At the PBEsol level, Al substituting for Ga in Ti3Ga (Pm-3n) (1 in 8) shows a substitutional energy of 0.5 eV.